Computed values

## ErFe3(BO3)4 (R32)
r2SCAN+U results
occupation n_2p per O atom: 5.0
mean energy of the filled oxygen 2p states measured from the valence band edge: -3.19 eV

## V4Mn3Rh (P4/mmm)
r²SCAN results
occupation n_3d per V atom: 3.9
V 3d-band center vs. EF (occupied states): -2.11 eV
occupation n_3d per Mn atom: 5.8
Mn 3d-band center vs. EF (occupied states): -2.68 eV
occupation n_4d per Rh atom: 8.3
Rh 4d-band center vs. EF (occupied states): -3.74 eV